Crystal & Space group & Method & Cell volume per atom [Å³ per atom] \\
\hline
In$_{3}$AsS$_{3}$ & P2$_{1}$/m, #11 & r²SCAN & 23.2 \\